gaseous CH2CHNH2, 10 Pa in 100 Pa N2 / unimolecular rate theory on PBE0-D3(BJ) (remark: the same calculation in ωB97M-V missed its lab check on main-group rates; faster routes may be missing) / decadic logarithm of the maximum total rate coefficient for single-step unimolecular decomposition in s⁻¹ at 100 °C: -34.1 / decadic logarithm of the maximum total rate coefficient for single-step unimolecular decomposition in s⁻¹ at 200 °C: -23.4 / decadic logarithm of the maximum total rate coefficient for single-step unimolecular decomposition in s⁻¹ at 300 °C: -16.5 / decadic logarithm of the maximum total rate coefficient for single-step unimolecular decomposition in s⁻¹ at 400 °C: -11.6 / temperature for an upper-limit total one-step unimolecular decomposition rate of 0.01 s⁻¹: 780 °C
gaseous TaBr5, 10 Pa in 100 Pa N2 / unimolecular rate theory on ωB97M(2)//PBE0-D3(BJ) (remark: the same calculation in ωB97M-V missed its lab check on main-group rates) / decadic logarithm of the maximum total rate coefficient for single-step unimolecular decomposition in s⁻¹ at 100 °C: -21.3 / decadic logarithm of the maximum total rate coefficient for single-step unimolecular decomposition in s⁻¹ at 200 °C: -13.2 / decadic logarithm of the maximum total rate coefficient for single-step unimolecular decomposition in s⁻¹ at 300 °C: -8.0 / decadic logarithm of the maximum total rate coefficient for single-step unimolecular decomposition in s⁻¹ at 400 °C: -4.5 / temperature for an upper-limit total one-step unimolecular decomposition rate of 0.01 s⁻¹: 505 °C
gaseous IrCp(CO)2, 10 Pa in 100 Pa N2 / unimolecular rate theory on PBE0-D3(BJ) (remark: the same calculation in ωB97M-V missed its lab check on main-group rates; the fastest channel needs a change of spin, so may be far slower; a ground state's spin is unsure) / decadic logarithm of the maximum total rate coefficient for single-step unimolecular decomposition in s⁻¹ at 100 °C: -23.1 / decadic logarithm of the maximum total rate coefficient for single-step unimolecular decomposition in s⁻¹ at 200 °C: -14.3 / decadic logarithm of the maximum total rate coefficient for single-step unimolecular decomposition in s⁻¹ at 300 °C: -8.5 / decadic logarithm of the maximum total rate coefficient for single-step unimolecular decomposition in s⁻¹ at 400 °C: -4.5 / temperature for an upper-limit total one-step unimolecular decomposition rate of 0.01 s⁻¹: 485 °C
gaseous N2H4, 10 Pa in 100 Pa N2 / unimolecular rate theory on PBE0-D3(BJ) (remark: the same calculation in ωB97M-V missed its lab check on main-group rates; faster routes may be missing) / decadic logarithm of the maximum total rate coefficient for single-step unimolecular decomposition in s⁻¹ at 100 °C: -23.8 / decadic logarithm of the maximum total rate coefficient for single-step unimolecular decomposition in s⁻¹ at 200 °C: -16.1 / decadic logarithm of the maximum total rate coefficient for single-step unimolecular decomposition in s⁻¹ at 300 °C: -11.1 / decadic logarithm of the maximum total rate coefficient for single-step unimolecular decomposition in s⁻¹ at 400 °C: -7.6 / temperature for an upper-limit total one-step unimolecular decomposition rate of 0.01 s⁻¹: 675 °C